According to r²SCAN+rVV10 on rev-vdW-DF2 geometries, an ordered monolayer of the phosphonic acid C12H11O3P (R-PO(OH)2 → RPO3H* + H*, R = biphenyl-4-yl, H* on a surface anion) on bare AlN(10-10) (2.59 molecules per nm², 2 per cell) (remark: this kind of calculation missed its lab check; such changes were mostly too negative; protons moved, so the layer isn't quite the equation's product) has a ΔWF upon coating (vacuum-level offset, band bending not included) of 1.56 eV.
According to rev-vdW-DF2//r²SCAN+rVV10, adsorbed SiHCl3 on a bare β-Si3N4 (0001) surface (coverage 0.67 per nm², reacted: split into SiHCl2 (on N and Si) and Cl (on Si), 1 Si-Cl bond opened) (remark: not checked against measurements; the surface is metastable, as it has a lower form; other products may be lower) has a reactive chemisorption energy, gas-phase reference (negative = exothermic) of -3.63 eV.
At the GGA-PBEsol level, the band of the umbrella of CH3 bonded to Al (3 modes per cell) at the reacting site after the step O-SiMe3* + [AlMe2(OiPr)]2 → O-Al2Me3(OiPr)2* + SiMe4 (earlier: SiMe3(NMe2) binds at O-H and loses NMe2 as HNMe2) on low-cristobalite SiO2(101) (single-silanol coverage: 4.9 nm⁻²) (in-plane cell area of 1.6 nm²) (remark: such values missed their lab check in r2SCAN+rVV10; the product may have lower forms) shows an intensity-weighted mean harmonic frequency of 1146 cm⁻¹.
At the BEEF-vdW on rescaled rev-vdW-DF2 geometries level, Ag_Ti in TiSi(210) (Si/Ti-terminated, site depth 0.8 Å) (b < c < a setting) (remark: the same calculation in rev-vdW-DF2 missed its lab check on pure metals) shows a substitution energy of Ag for Ti relative to bulk Ag and bulk Ti of 2.10 eV and a segregation energy E_seg with respect to the same type of site at a depth of 5.1 Å (negative if this site is favoured) of -1.29 eV.
According to r²SCAN, interstitial Mo in α-Al2O3 in R-3c (net spin 1 μB at charge +5 and 2 μB at charge +4) (remark: the same atoms are lower as another defect; an unsure charge correction; one charge would lose its carrier to a band; such barriers missed their lab check, and real ones can be far lower) has a classical barrier for hole capture at charge state +4 (configuration-coordinate diagram) of 0.30 eV and a Marcus barrier for hole capture in charge state +4 of 0.30 eV.
According to ωB97X-D3(BJ), gaseous Al(SiHClF)F2 has a dipole moment μ of 1.30 D.
At the r²SCAN level, an O atom (neighbours Zn at 1.90 Å (which has 3 O), Zn at 2.02 Å (4 O), Zn at 2.09 Å (4 O), In at 2.24 Å (5 O); 2.25 Å from the defect) at an O vacancy holding one H (charge +1; as H on metal; the missing O was bonded to 4 Zn; nearest metals Zn at 1.9 Å, Zn at 2.0 Å, Zn at 2.1 Å, Zn at 2.1 Å and Zn at 3.5 Å) in amorphous InZnO_x (In/Zn = 1/5) (remark: not checked against measurements; a learned potential made the glass; without the cell's charged background, about 0.2 eV higher per unit of positive charge; with the core hole its sign may differ) shows an initial-state O 1s core-level binding energy shift relative to the O average in the defect-free film of 0.36 eV and an initial-state O 1s core-level binding energy shift relative to the same atom in the defect-free structure of 0.53 eV.
At the r²SCAN+rVV10 level, monolayer NbOCl2 in the NbOI2 structure (at +4% strain along the halogen-bridged axis with the other axis held, uniform polarization reversal at fixed lattice, at the transition state) (remark: not checked against measurements) shows a distance from 6-fold coordinated niobium to the nearest oxygen atom of 1.82 Å, a longest Nb–O contact around Nb in 6-fold coordination of 2.05 Å, a distance from 6-fold coordinated niobium to the nearest chlorine atom of 2.45 Å and a longest Nb–Cl contact around Nb in 6-fold coordination of 2.55 Å.
According to rev-vdW-DF2, Al(CH3CH(CH2)CH3)2(Me-amd) adsorbed on Al-terminated NiAl(100) (Me-amd: N,N'-dimethylacetamidinate) (remark: some starts fell apart, so it may be short-lived) has an adsorption-induced change in zero-point energy of 0.01 eV, a net QTAIM charge on the adsorbate of -2.02 e, a work function change upon adsorption at one adsorbate per 1.49 nm² of -0.48 eV and an ω_max of the adsorbate (harmonic) of 3063 cm⁻¹.
At the PBEsol on HSE06 geometries level, a vanadium substitutional on boron in boron nitride in F-43m (q = +1, S = 1/2, near-D2d symmetry) (remark: not a gapped ground state in this method) shows a total net spin on boron atoms of 0.08 electrons, a total net spin on nitrogen atoms of 0.02 electrons and a total net spin on vanadium atoms of 0.90 electrons.
At the r²SCAN level, an O atom (bonded to 3 Ga; to 1 In and 3 Ga without the defect; 3.31 Å from the defect) at an O vacancy (charge +2; the missing O was bonded to 3 Ga; nearest metals Ga at 1.6 Å, Ga at 2.0 Å, Ga at 2.1 Å, In at 2.9 Å and Ga at 3.6 Å) in amorphous InGaO_x (In/Ga = 1/5) (remark: not checked against measurements; a learned potential made the glass; without the cell's charged background, about 0.2 eV higher per unit of positive charge; with the core hole its sign may differ) shows an initial-state O 1s core-level binding energy shift relative to the O average in the defect-free film of 0.90 eV and an initial-state O 1s core-level binding energy shift relative to the same atom in the defect-free structure of 0.47 eV.
At the r²SCAN level, Ga_i in amorphous MoN (largest interstitial voids as initial sites, relaxed, arithmetic mean over sites) (remark: not checked against measurements; a learned potential made the glass) shows a solution energy relative to bulk Ga of 0.45 eV.
At the HSE level, a hafnium substitutional on aluminum (Hf_Al) in ordered In0.25Al0.75P in P-43m (alloy with ordered site occupancies) (remark: a further charge may be stable; this method missed its lab check) shows an upper limit of the stable charge-state range of 1 e and a lowest stable defect charge state of 0.00 e.
At the ωB97M-V/SMD//B3LYP-D4 level, Al–O bond cleavage in AlCl2(H2O)-OAl(OH)2(H2O) (a cluster model of Al2O3) by F⁻ in aqueous solution (plus 3 explicit H2O, etchant conc. 1 M, route beginning with attachment of the incoming group to the metal) (remark: this method missed its lab check; the metal has fewer neighbors than in many solids, so may react far more easily than its film; the metal may hold too few waters; ωB97M-V's barriers on metals are below measured ones; forms with a further bridge, which can be much lower, were left out) shows an effective activation Gibbs energy at 25 °C (maximum rise above the lowest preceding minimum, reactants included) of 48.8 kJ mol⁻¹ and a lg(k/s⁻¹) per bond from Eyring theory at 25 °C and c(etchant) = 1 mol/L of 4.2.
According to HSE06 on r²SCAN geometries, interstitial O at the Ga core of the 90° Shockley partial in GaAs in F-43m (Burgers vector 1/6⟨112⟩, line along ⟨110⟩, glide plane (111), core structure: glide set, with the double-period reconstruction, one defect per 16.0 Å of line) (remark: the same calculation in r2SCAN missed its lab check in Si) has a dislocation binding energy of the defect with charge 0, positive if attractive of 1.37 eV.
According to PBEsol on HSE06 geometries, a lithium–strontium defect pair (Li_i–Sr_Hf) in monoclinic hafnium(IV) oxide (charge 0, spin 1/2, about C1 symmetry, nucleus: Hf with 7 O at 1.96 to 2.26 Å, 2.26 Å from the atom with the most spin) (remark: this charge is never the stable one; the isotropic part lacks core polarization) has a ¹⁷⁷Hf isotropic hyperfine parameter a_iso of -13.5 MHz and a ¹⁷⁷Hf anisotropic hyperfine parameter b (A∥ = a + 2b) of -0.69 MHz.
According to r²SCAN, an O atom (bonded to 3 Ga at 1.82 to 1.93 Å) (the 2nd highest in coupling of 3 such) in amorphous Ga2O3 (a-Ga2O3) (sample 5, generated by quenching, no defect introduced) (remark: such values missed their lab check; a learned potential made the glass) has a ¹⁷O NMR quadrupolar coupling parameter C_Q of 5.36 MHz and a η_Q of 0.67.
According to PBEsol on r²SCAN geometries, vacancy-mediated cadmium diffusion in hafnium(IV) carbide in Fm-3m (replacing carbon, with a carbon-site vacancy as its partner) (remark: not checked against measurements) has a binding energy of the solute–vacancy pair (positive values mean binding) of 0.15 eV.
According to r²SCAN, an In atom (bonded to 5 O; to 6 O without the defect; 2.43 Å from the defect) at interstitial H (charge -1; as a hydroxyl; nearest metals Ga at 2.3 Å, In at 2.4 Å, Ga at 2.6 Å, In at 2.6 Å and In at 3.4 Å) in amorphous InGaO_x (In/Ga = 3/1) (remark: not checked against measurements; a learned potential made the glass; it may ionize in a larger cell; metals trap two of the electrons, and in HSE06 such forms are almost never as stable as charge +1; without the cell's charged background, about 0.2 eV higher per unit of positive charge; with the core hole its sign may differ) has an initial-state In 1s core-level binding energy shift relative to the In average in the defect-free film of -0.06 eV and an initial-state In 1s core-level binding energy shift relative to the same atom in the defect-free structure of -0.09 eV.
According to optB88-vdW on rev-vdW-DF2 geometries, an ordered monolayer of the thiol C11H22S (R-SH → RS* + H*, R = undec-10-enyl, H* on a surface anion) on clean rutile SnO2(110) (remark: not checked against measurements; sensitive to the slab's thickness; a small difference, which magnifies errors) has a grafting energy per additional molecule between grafting densities of 2.33 and 3.11 nm⁻² (negative = favourable) of -2.6 eV and a grafting energy per additional molecule between grafting densities of 3.11 and 4.66 nm⁻² (negative = favourable) of -1.3 eV.
At the r²SCAN level, near-interfacial H_i defect in an a-La2O3/a-SiO2 stack (site in a-SiO2 at 2.4 Å from interface no. 1, bound to 1 O in the +1 state and to 1 Si in the -1 state) (remark: one site in one model; includes a wider rearrangement of the stack; not converged with the cell's size; the same calculation in HSE06 missed its lab check) shows a trap energy E_T − E_V for the +1/-1 transition, with respect to the a-La2O3 valence band of 1.94 eV.
According to ωB97M-V//r²SCAN+rVV10, the ligand transfer F* + Si(CH3)4 → CH3* + SiF(CH3)3, which hands CH3 to a top Sc atom (originally bonded to 6 F) on six-coordinated surface site of ScF3(100) (surface area of 1.62 nm² per cell) (remark: r2SCAN+rVV10 missed its lab check on barriers) has a ΔE‡ relative to the adsorbed state of 1.85 eV, a saddle-point energy relative to the separated reactants of 0.99 eV, a backward barrier from an intermediate of 0.90 eV and an overall activation barrier including product desorption (maximum energy increase from any state to a subsequent one) of 2.01 eV.
According to HSE06 on r²SCAN+rVV10 geometries, polar o-phase Hf0.5Zr0.5O2 (Pca2_1) doped with Mg on 3.12% of cation sites, with 1.56% of the O sites vacant for charge compensation and a further 1.56% vacant uncompensated (zero pressure, single Zr16Hf15MgO62 SQS realization, uniform (no nucleation or domain walls) switching via Pbcm with through-plane O displacement past the cations) (remark: not checked against measurements) has a polarization reversal barrier of 170.1 meV per formula unit.
At the r²SCAN+rVV10 on r²SCAN geometries level, Co_i in amorphous HfAl2O5 (charge q = +1, E_F − E_VBM = E_g/2, mean of the per-cell minimum-energy sites) (remark: not checked against measurements; a learned potential made the glass) shows a solution energy relative to bulk Co of 0.79 eV and an E_sol (ref. free Co atom) of -4.10 eV.
According to r²SCAN, Mn segregated to the coincidence interface between Rh(111) and TiN(001) (substituting for Rh 3.3 Å from the interface plane, one solute atom per 1.00 nm², matched at 16:11 surface cells, rotated by 4.3°, TiN strained by 2.4% and -0.8%) (remark: not checked against measurements; an idealized interface, with no sites tried inside the TiN) has a solute binding energy relative to a substitutional site in bulk Rh, negative if bound of -0.12 eV.
At the r²SCAN + one-dimensional multiphonon theory with HSE06 coupling level, a lead substitutional on zinc (Pb_Zn) in zinc monoselenide (spin-polarized, total moment 0 μB at charge state +2 and 1 μB at charge state +1) (remark: other routes probably dominate; such values missed their lab check badly, and real capture can be far faster) shows a direct nonradiative multiphonon hole capture cross section at T = 300 K, initial charge state +1 of 4e-22 cm².
According to r²SCAN on r²SCAN+rVV10 geometries, an O atom (bonded to 2 O) of intact adsorbed O3 on pristine In0.5Ga0.5As (110) facet (coverage 0.69 × 10¹⁴ cm⁻²) (remark: the alloy is an ordered stand-in; at best metastable, as a reacted form is lower; less sure, as electrons probably drifted into a level that the hole pulls down) has a Q_Bader of O (final state, incl. core-hole charge) of -0.07 e and a Bader electron gain ΔN of the adsorbate in response to core ionization (overestimates the transferred charge) of 0.59.
According to ωB97M-V//ωB97X-D3(BJ), gaseous Mo(CO)4(py) (name: tetracarbonyl(pyridine)molybdenum) has a Mo 4d contribution to the orbital from which the electron is removed in vertical ionisation of 64 %, an O 2p contribution to the orbital from which the electron is removed in vertical ionisation of 19 %, a C 2p contribution to the orbital from which the electron is removed in vertical ionisation of 14 % and a r_rms of the orbital vacated on vertical ionisation of 1.8 Å.
According to PW6B95-D3(BJ)//ωB97X-D3(BJ), the reactant complex of the gas-phase ligand exchange RuF5 + Al(C2H5)3 → Ru(C2H5)F4 + Al(C2H5)2F (quartet) (remark: not checked against measurements) has an enthalpy minus the summed enthalpies of the isolated reactants, all at 298 K of -277.2 kJ mol⁻¹.
At the ωB97M-V/SMD//B3LYP-D4 level, the aqueous oxidation of the Ge-Si bond of Ge(OH)2F-SiH3 (a cluster model of SiGe) by peracetic acid (3 further explicit waters, etchant at 1 mol/L, multistep oxidation) (remark: this method missed its lab check; the change with temperature is unreliable; ωB97M-V's barriers for Ge and SiGe are far above those from measured etch rates) shows an effective activation Gibbs energy at 80 °C (maximum rise above the lowest preceding minimum, reactants included) of 79.0 kJ mol⁻¹ and a lg(k/s⁻¹) per bond from Eyring theory at 80 °C and c(etchant) = 1 mol/L of 1.2.
According to HISS, an As vacancy with added H near the interface of Al2O3 on As-terminated GaAs(001) (0.7 Å into the GaAs from interface 1, the upper As-terminated (001) face of GaAs against Al2O3) (remark: one site in one model; a metastable level in HSE06; the glass itself may hold the carrier; its depth differs with its charge; the same calculation in HSE06 missed its lab check) has a +2/+1 CTL relative to the GaAs VBM of 0.83 eV.
According to GGA-PBEsol, boron monoarsenide in F-43m (uniaxial strain ⊥ (110), zero transverse strain) (remark: not checked against measurements) has a σ_ideal (uniaxial strain, first true-stress peak) of 34.0 GPa and an ε_eng at peak tensile stress of 24 %.